Calculations on the reaction Ta((CH3)3CN)* → TaN* + CH3C(CH3)CH3* on N-terminated ε-TaN(10-11) with RPBE//rev-vdW-DF2 (remark: a lower path, on which other bonds change too, may exist; the barrier may be too low, as DFT didn't follow the whole path) yield an activation barrier relative to the adsorbed reactant of 0.96 eV. Calculations on the surface reaction H2O* → OH* + H* on the Si-terminated PtSi(011) surface (axes b < a < c) with rev-vdW-DF2 (remark: this method missed its lab check) yield an activation barrier relative to the adsorbed reactant of 0.30 eV and an E_a,app (from the gas-phase reactant) of -0.24 eV. Calculations on the ligand-loss step Al(CH3CH(CH2)CH3)F_ads → AlF_ads + CH3CH(CH2)CH3_ads on the Al/Co-terminated CoAl(110) slab with rev-vdW-DF2 (remark: this method missed its lab check) yield an activation barrier relative to the adsorbed reactant of 0.27 eV. Calculations on CHNH* → HCN* + H* on Mo(321) with r²SCAN+rVV10//rev-vdW-DF2 (remark: the same calculation in rev-vdW-DF2 missed its lab check) yield an activation barrier relative to the adsorbed reactant of 1.26 eV. With RPBE//rev-vdW-DF2, we obtain for the reaction Ru(PhEt)(chd)* → Ru(chd)* + PhEt* on Ru(10-15) (PhEt: ethylbenzene, chd: 1,3-cyclohexadiene) (remark: a bond is so stretched that an adsorbate may be little more than its pieces; the barrier may be too low, as DFT didn't follow the whole path) an activation barrier relative to the adsorbed reactant of 0.07 eV. Calculations on CH3N(CH2)CH3* → CH3N(CH)CH3* + H* on Ir(111) with optB88-vdW//rev-vdW-DF2 (remark: the same calculation in rev-vdW-DF2 missed its lab check) yield an activation barrier relative to the adsorbed reactant of 0.54 eV. With RPBE//rev-vdW-DF2, we obtain for the reaction N2H4* → NH2NH* + H* on W(110) an activation barrier relative to the adsorbed reactant of 0.62 eV and an E_a,app (from the gas-phase reactant) of -0.41 eV. Calculations on the reaction C2H4* → 2 CH2* on Si-terminated hexagonal MoSi2(10-11) with r²SCAN+rVV10//rev-vdW-DF2 (remark: the same calculation in rev-vdW-DF2 missed its lab check; a much lower path may exist) yield an activation barrier relative to the adsorbed reactant of 1.62 eV and an E_a,app (from the gas-phase reactant) of -0.07 eV. Calculations on dissociation of adsorbed C2H4 into 2 adsorbed CH2 on the Si-terminated tetragonal WSi2(112) surface with optB88-vdW//rev-vdW-DF2 (remark: the same calculation in rev-vdW-DF2 missed its lab check) yield an activation barrier relative to the adsorbed reactant of 1.71 eV and an E_a,app (from the gas-phase reactant) of 0.35 eV. Calculations on SiClF3* dissociation to SiF3* + Cl* over the Ru/Si-terminated CsCl-type RuSi(110) slab with RPBE//rev-vdW-DF2 (remark: the reactant is unbound in this method, so this means little) yield an activation barrier relative to the adsorbed reactant of 1.01 eV. With r²SCAN+rVV10//rev-vdW-DF2, we obtain for the surface reaction SiHBr_ads → SiBr_ads + H_ads on C54-type TiSi2(131) terminated by both Si and Ti atoms (axis convention a < b < c) (remark: the same calculation in rev-vdW-DF2 missed its lab check; further bonds break past the saddle; the top lies below the separated reactants or products) an activation barrier relative to the adsorbed reactant of 0.45 eV. Calculations on CC(O)CHC(C)O(a) → CC(O)CHCO(a) + C(a) on the rhodium (211) surface with optB88-vdW//rev-vdW-DF2 (remark: the same calculation in rev-vdW-DF2 missed its lab check; a much lower path may exist) yield an activation barrier relative to the adsorbed reactant of 1.46 eV. Calculations on the bond scission of adsorbed AlH(CH3) that gives AlH* and CH3* on the Al-terminated (110) surface of Al3Ti with optB88-vdW//rev-vdW-DF2 (remark: the same calculation in rev-vdW-DF2 missed its lab check; the saddle is mainly another motion than the bond's breaking) yield an activation barrier relative to the adsorbed reactant of 0.56 eV. With RPBE//rev-vdW-DF2, we obtain for the reaction AlI* → Al* + I* on Al/Ni-terminated NiAl(110) precovered with 3.2 I per nm² (0.94 nm² cell) (remark: the barrier may be too high, as the path starts above the reactants' lowest state; an earlier saddle may be higher) an activation barrier relative to the adsorbed reactant of 1.84 eV, a reverse reaction barrier with respect to separately adsorbed products of 0.88 eV and a ΔE_TS relative to the clean surface (gas-phase reference for both) of 0.76 eV. With RPBE//rev-vdW-DF2, we obtain for the bond scission of adsorbed C2H5 that gives CH3* and CH2* on the Al-terminated (110) surface of Al3Ta an activation barrier relative to the adsorbed reactant of 2.10 eV. Calculations on the bond scission of adsorbed CH2C(C)C(CH2)CH2 that gives CH2CCH2* and CH2CC* on the Al-terminated (100) surface of RuAl with optB88-vdW//rev-vdW-DF2 (remark: the same calculation in rev-vdW-DF2 missed its lab check) yield an activation barrier relative to the adsorbed reactant of 1.28 eV.